With transition-state theory on RPBE//r2SCAN+rVV10, we obtain for the reaction Zn-O-H* + HfCl4 → Zn-O-HfCl3* + HCl (next cycle's ligand exchange; following O-H* + ZnMe2 → O-ZnMe* + CH4 and then O-ZnMe* + H2O → O-Zn(OH)* + CH4; the grafted Zn is bonded to one O and one OH of the surface) on silanol-terminated SiO2(101) in the α-cristobalite structure, αOH = 4.9 OH/nm² (single silanols only) (1.63 nm² cell) (remark: r2SCAN+rVV10 missed its lab check on barriers; the products lie above the transition state) a log10 of the rate coefficient in s⁻¹ for crossing the barrier out of the adsorbed state at 100 °C of -1.6, a log10 of the rate coefficient in s⁻¹ for crossing the barrier out of the adsorbed state at 200 °C of 1.6, a log10 of the rate coefficient in s⁻¹ for crossing the barrier out of the adsorbed state at 300 °C of 3.7 and a log10 of the rate coefficient in s⁻¹ for crossing the barrier out of the adsorbed state at 400 °C of 5.1. Calculations on the etch step *RuOCl + *Cl → RuOCl2(g) (the Ru is an adatom, and takes Cl from the terrace) on Ru(0001) with 6.0 Cl per nm² on its terrace (1.01 nm² cell) with transition-state theory on rev-vdW-DF2//r2SCAN+rVV10 (remark: not checked against measurements; a higher saddle may lie on the way; its electronic state is in doubt; the products lie above the transition state; the saddle may be that of another motion) yield a log10 of the first-order rate constant k (s⁻¹) for crossing the barrier at 25 °C of 7.8, a log10 of the first-order rate constant k (s⁻¹) for crossing the barrier at 250 °C of 9.6 and a log10 of the first-order rate constant k (s⁻¹) for crossing the barrier at 600 °C of 10.6. Calculations on the reaction AsHC(CH3)3* → AsH2* + CH2C(CH3)2(g) (β-hydride elimination; the group's β H atom goes to the As atom that bore the alkyl) at the two atoms of one dimer (Ge-AsHC(CH3)3 and Ge-H) on germanium monolayer on silicon (001)-(2×1), hydrogen-passivated away from the reaction site (2.36 nm² cell) with transition-state theory on ωB97M-V//r2SCAN+rVV10 (remark: not checked against measurements; a lower path may exist; a structure isn't fully relaxed) yield a base-10 logarithm of the barrier-crossing rate constant in s⁻¹ at 400 °C of -5.6, a base-10 logarithm of the barrier-crossing rate constant in s⁻¹ at 600 °C of -1.1, a base-10 logarithm of the barrier-crossing rate constant in s⁻¹ at 800 °C of 1.8 and a base-10 logarithm of the barrier-crossing rate constant in s⁻¹ at 1000 °C of 3.7. Calculations on the etch step (*Ge)2(*GeH)GeH + H2O(g) + NH3(g) → (*Ge)2(*GeH)Ge(OH) + H2(g) + NH3(g) (H2O replacing H, with NH3 as the proton's relay) on germanium (100) surface in the 2×1 reconstruction with one hydrogen atom at each end of every dimer (1.28 nm² cell) with transition-state theory on HSE06-D3(BJ)//r2SCAN+rVV10 with a CCSD(T) cluster correction (remark: r2SCAN+rVV10 missed its lab check on barriers) yield a common logarithm of the rate coefficient in s⁻¹ for crossing the barrier from the adsorbed state at 25 °C of -19.0, a common logarithm of the rate coefficient in s⁻¹ for crossing the barrier from the adsorbed state at 250 °C of -6.4 and a common logarithm of the rate coefficient in s⁻¹ for crossing the barrier from the adsorbed state at 600 °C of 0.2. With transition-state theory on r2SCAN+rVV10, we obtain for the reaction Si3H8(g) + H* → Si2H5* + SiH4(g) (exchange with a surface group; the molecule's Si atom gives one of its own H atoms to the leaving group, and takes the surface's) at a surface Si atom on hydrogen-covered silicon (001) 2×1 surface (2.36 nm² cell) (remark: not checked against measurements) a log10 of the rate coefficient in s⁻¹ for crossing the barrier out of the adsorbed state at 800 °C of 4.9 and a log10 of the rate coefficient in s⁻¹ for crossing the barrier out of the adsorbed state at 1000 °C of 6.1. Calculations on the reaction O-H* + HfCl4 → O-HfCl3* + HCl (first ligand exchange) on GaAs(110), with one OH on each top Ga and one H on each top As (1.35 nm² cell) with transition-state theory on r2SCAN+rVV10 (remark: this method missed its lab check on barriers; the products lie above the transition state) yield a log10 of the rate coefficient in s⁻¹ for crossing the barrier out of the adsorbed state at 100 °C of 6.6, a log10 of the rate coefficient in s⁻¹ for crossing the barrier out of the adsorbed state at 200 °C of 8.0, a log10 of the rate coefficient in s⁻¹ for crossing the barrier out of the adsorbed state at 300 °C of 8.8 and a log10 of the rate coefficient in s⁻¹ for crossing the barrier out of the adsorbed state at 400 °C of 9.4. Calculations on the reaction SiCl4(g) → SiCl3* + Cl* (dissociative adsorption) at two neighbouring atoms of a step's edge (bare Si and bare Si) on otherwise hydrogen-terminated 4H-SiC(000-1) surface with steps one bilayer high (2.62 nm² cell) with transition-state theory on r2SCAN+rVV10 (remark: this method missed its lab check on barriers; a spin crossing wasn't calculated; its electronic state is in doubt) yield a log10 of the rate coefficient in s⁻¹ for crossing the barrier out of the adsorbed state at 1100 °C of 10.9. With transition-state theory on rev-vdW-DF2//r2SCAN+rVV10, we obtain for the reaction N-H* + Hf(OtBu)4 → N-Hf(OtBu)3* + tBuOH (first ligand exchange) on β-Si3N4(0001) bearing 6.0 NH2 groups and 6.0 NH groups per nm² (1.50 nm² cell) (remark: r2SCAN+rVV10 missed its lab check on barriers) a log10 of the rate coefficient in s⁻¹ for crossing the barrier out of the adsorbed state at 100 °C of 1.0, a log10 of the rate coefficient in s⁻¹ for crossing the barrier out of the adsorbed state at 200 °C of 3.4, a log10 of the rate coefficient in s⁻¹ for crossing the barrier out of the adsorbed state at 300 °C of 5.1 and a log10 of the rate coefficient in s⁻¹ for crossing the barrier out of the adsorbed state at 400 °C of 6.2. Calculations on the etch step *Ti + *NH2 + HBr(g) → *Ti-Br + NH3(g) (HBr turning NH2 into NH3; once the site has reacted with 2 HBr) on (100)-oriented TiN with a clean surface (1.16 nm² cell) with transition-state theory on r2SCAN+rVV10 (remark: not checked against measurements; a barrierless path may exist) yield a log10 of the barrier-crossing rate constant in s⁻¹ from the initial state, 25 °C of 4.3, a log10 of the barrier-crossing rate constant in s⁻¹ from the initial state, 250 °C of 8.0 and a log10 of the barrier-crossing rate constant in s⁻¹ from the initial state, 600 °C of 10.0. Calculations on the reaction Zn (adatom) + Ga (top layer) → Zn (top layer) + Ga (adatom) (an adatom's exchange into the top layer) on clean (11-20) surface of GaN (1.14 nm² cell) with transition-state theory on rev-vdW-DF2//r2SCAN+rVV10 (remark: not checked against measurements) yield a base-10 logarithm of the barrier-crossing rate constant in s⁻¹ at 700 °C of 4.0, a base-10 logarithm of the barrier-crossing rate constant in s⁻¹ at 900 °C of 5.6 and a base-10 logarithm of the barrier-crossing rate constant in s⁻¹ at 1100 °C of 6.7. Calculations on the reaction H* + H* → H2(g) (recombinative desorption) at neighbouring atoms of two dimers in one row (Si-H and Si-H) on otherwise clean Si(001)-2×1, with one P atom as the first atom's partner in its dimer (2.36 nm² cell) with transition-state theory on rev-vdW-DF2//r2SCAN+rVV10 (remark: r2SCAN+rVV10 missed its lab check on barriers; a bare dimer is flat rather than buckled in some state) yield a base-10 logarithm of the barrier-crossing rate constant in s⁻¹ at 400 °C of -0.5, a base-10 logarithm of the barrier-crossing rate constant in s⁻¹ at 600 °C of 2.9, a base-10 logarithm of the barrier-crossing rate constant in s⁻¹ at 800 °C of 5.0 and a base-10 logarithm of the barrier-crossing rate constant in s⁻¹ at 1000 °C of 6.5. Calculations on the reaction Ga (adatom) + Si (top layer) → Ga (top layer) + Si (adatom) (an adatom's exchange into the top layer) on clean Si(001)-(2×1) under +1.5% biaxial strain (2.44 nm² cell) with transition-state theory on r2SCAN+rVV10 (remark: not checked against measurements; a bare dimer is flat rather than buckled in some state; its electronic state is in doubt; on this stretched face a flat dimer may be lower) yield a base-10 logarithm of the barrier-crossing rate constant in s⁻¹ at 400 °C of 3.2, a base-10 logarithm of the barrier-crossing rate constant in s⁻¹ at 600 °C of 5.4, a base-10 logarithm of the barrier-crossing rate constant in s⁻¹ at 800 °C of 6.8 and a base-10 logarithm of the barrier-crossing rate constant in s⁻¹ at 1000 °C of 7.7. With transition-state theory on HSE06-D3(BJ)//r2SCAN+rVV10, we obtain for the reaction O-H* + Hf(NMe2)4 → O-Hf(NMe2)3* + HNMe2 (first ligand exchange) on amorphous InGaZnO4 with an areal OH density of 6.9 groups/nm² (1.16 nm² cell) (remark: r2SCAN+rVV10 missed its lab check on barriers; a barrierless path may exist; a higher saddle may lie on the way; a lower path may exist; a more strongly bound state lies off this path; one patch of a glass that a learned potential made) a log10 of the rate coefficient in s⁻¹ for crossing the barrier out of the adsorbed state at 100 °C of 7.4, a log10 of the rate coefficient in s⁻¹ for crossing the barrier out of the adsorbed state at 200 °C of 8.5, a log10 of the rate coefficient in s⁻¹ for crossing the barrier out of the adsorbed state at 300 °C of 9.2 and a log10 of the rate coefficient in s⁻¹ for crossing the barrier out of the adsorbed state at 400 °C of 9.7. Calculations on the reaction O-H* + AlMe2Cl → O-AlMeCl* + CH4 (first ligand exchange) on hydroxylated m-ZrO2(001), OH_br density = 7.5 nm⁻² (br = bridging) (1.07 nm² cell) with transition-state theory on HSE06-D3(BJ)//r2SCAN+rVV10 (remark: r2SCAN+rVV10 missed its lab check on barriers) yield a log10 of the rate coefficient in s⁻¹ for crossing the barrier out of the adsorbed state at 100 °C of 3.3, a log10 of the rate coefficient in s⁻¹ for crossing the barrier out of the adsorbed state at 200 °C of 5.3, a log10 of the rate coefficient in s⁻¹ for crossing the barrier out of the adsorbed state at 300 °C of 6.6 and a log10 of the rate coefficient in s⁻¹ for crossing the barrier out of the adsorbed state at 400 °C of 7.5.